Calculated properties

According to r2SCAN, Ge₄Hf₄ScTa (space group P4/m) has an enthalpy of formation of -0.7 eV/atom.